As3Ba3OTa [Pnma] by strained cells' stresses (r2SCAN+rVV10) -> longitudinal (P-wave) modulus fed into AMSET 65 GPa
spinel Al2CdS4 by r²SCAN -> G 36 GPa, Young's modulus E 96 GPa
orthorhombic perovskite AlO3Sc by HSE -> calculated direct gap Eg^dir 6.74 eV
B3O6Sb [C2] by r²SCAN -> bulk modulus B0 59 GPa
ZnSn2 [I4/mcm] by r2SCAN, with independent particles -> film k at 365 nm 4.32, film n at 365 nm 0.64
In3SbS6 [P21/m] by DD-r2SCANH with spin-orbit coupling -> excess of the smallest direct bandgap over the fundamental bandgap at the DD-r2SCANH level 0.14 eV
As2Ba2Cd [Cmc21] by Meep, on r2SCAN with the gap of HSE06 -> flat-lens zone efficiency at λ = 532 nm 10.1 %
P2S6Sn [R3] by vdW-DF-cx -> volumetric mass density 3.10 g/cm³, ΔE vs. competing phases -20 meV/atom
Ni6O7 [P-1] by r2SCAN+U -> phonon mean free path at 50% cumulative lattice thermal conductivity at 300 K (BTE, r2SCAN+U) 48.3 nm, 4-phonon to total scattering rate ratio τ_4ph⁻¹/τ_tot⁻¹ for heat-carrying modes (phonon BTE, r2SCAN+U, 300 K) 3.2 %
Cl12NSc7(11-20) [R-3] by r²SCAN -> VBM depth below vacuum 4.2 eV
YInS3 [P21/m] by HSE -> calculated direct gap Eg^dir 3.08 eV, calculated fundamental gap including spin–orbit effects 3.07 eV, volumetric mass density 3.52 g/cm³, ΔE vs. competing phases 37 meV/atom
Na4P2S6 [C2/m] by a calculation of effective masses (r2SCAN on HSE06's structure, without spin-orbit coupling) -> energy separation to the next band at the valence band maximum 0.34 eV